DFT results

| Crystal | Theory | Remark | Result |
|---|---|---|---|
| NaTl-type LiGa(110) on monoclinic Sr2B2O5(001) | r2SCAN+rVV10 | this method failed a lab check: work of separation | work of separation 0.843 J/m² |
| fcc Pb(110) on γ-Sr2GeSe4(010), coincidence cell 3 | r2SCAN+rVV10 | this method failed a lab check: work of separation | work of separation 0.419 J/m² |
| P21212 Pd7Se4(010) on P4/mmm TiAl(110) | r2SCAN+rVV10 | - | work of separation 3.14 J/m²; shortest distance across 2.48 Å; contact potential 0.932 eV |
| R-3m CuAlO2(01-12) on Fm-3m MgO(100) | r2SCAN+rVV10 | - | work of separation 1.77 J/m²; shortest distance across 1.96 Å; interface dipole 1.70 eV |
| orthorhombic CaAg(001) on L12 HfIr3(110) | r2SCAN+rVV10 | - | work of separation 3.38 J/m²; shortest distance across 2.66 Å; contact potential -1.50 eV |
| trigonal PtS2(0001) on cubic CaSe(100) | r2SCAN+rVV10 | - | work of separation 0.353 J/m²; shortest distance across 3.36 Å; interface dipole 0.449 eV |
| monoclinic As2Te3(001) on hexagonal MoTe2(0001), coincidence cell 2 | r2SCAN+rVV10 | - | work of separation 0.296 J/m²; shortest distance across 3.46 Å; interface dipole 0.139 eV |
| P63/mcm Zr5Si3(10-10) on Fm-3m Co2MnSi(110) | r2SCAN+rVV10 | - | work of separation 3.83 J/m²; shortest distance across 2.35 Å; contact potential -0.354 eV |
| trigonal La2O2Se(0001) on orthorhombic Ta3N5(023) | r2SCAN+rVV10 | - | work of separation 1.28 J/m²; shortest distance across 2.03 Å; interface dipole -1.99 eV |
| trigonal CaMg2As2(0001) on cubic Cs2PbCl6(111) | r2SCAN+rVV10 | - | work of separation 1.11 J/m²; shortest distance across 2.31 Å; interface dipole -2.65 eV |
| hexagonal CaP(10-10) on orthorhombic CaZrO3(001) | r2SCAN+rVV10 | - | work of separation 1.30 J/m²; shortest distance across 2.30 Å; interface dipole 0.283 eV |
| Pnma PtSi(011) on P63mc CdS(10-10) | r2SCAN+rVV10 | this method failed a lab check: work of separation | work of separation 1.02 J/m² |
| fcc Au(100) on zinc-blende ZnTe(100), coincidence cell 2 | r2SCAN+rVV10 | this method failed a lab check: work of separation | work of separation 0.993 J/m² |
| R-3c LaCuO3(10-14) on P-4m2 AlInP2(112) [zincblende (110)] | r2SCAN+rVV10 | this method failed a lab check: work of separation | work of separation 2.82 J/m² |
| orthorhombic Ag2O3(010) on tetragonal Cu2ZnGeSe4(103) | r2SCAN+rVV10 | - | work of separation 2.04 J/m²; shortest distance across 1.83 Å; interface dipole 1.40 eV |
| tetragonal MnIr(112) on orthorhombic CuTe(001) | r2SCAN+rVV10 | - | work of separation 1.56 J/m²; shortest distance across 2.65 Å; contact potential -0.360 eV |
| P63/mmc AgAlO2(10-10) on Pm-3m SrZrO3(100), fit 2 | r2SCAN+rVV10 | - | work of separation 0.916 J/m²; shortest distance across 2.22 Å; interface dipole 0.307 eV |
| hexagonal Ti2AlC(0001) on cubic ZnS(110) | r2SCAN+rVV10 | this method failed a lab check: work of separation | work of separation 2.98 J/m² |
| cubic TiN(100) on rhombohedral RbLuSe2(10-14) | r2SCAN+rVV10 | this method failed a lab check: work of separation | work of separation 0.738 J/m² |
| rhombohedral MgPdF6(0001) on hexagonal MoSe2(0001) | r2SCAN+rVV10 | - | work of separation 0.460 J/m²; shortest distance across 2.84 Å; interface dipole 2.99 eV |
| rock-salt NdN(100) on monoclinic TaON(100) | r2SCAN+rVV10 | - | work of separation 1.53 J/m²; shortest distance across 2.51 Å; interface dipole -1.42 eV |
| cubic TaC(100) on tetragonal V5Si3(100) | r2SCAN+rVV10 | - | work of separation 3.12 J/m²; shortest distance across 2.00 Å; contact potential -0.0728 eV |
| Au(001)/TaN-terminated Ta2N(11−21) (ε-Fe2N structure) stack | r2SCAN+rVV10 | - | work of separation 3.52 J/m²; work of adhesion (at most twice the metal's surface energy) 2.79 J/m²; contact angle 0 degrees; spacing 2.06 Å |
| β′-TaRu(101) on zinc-blende ZnTe(100) | r2SCAN+rVV10 | this method failed a lab check: work of separation | work of separation 1.93 J/m² |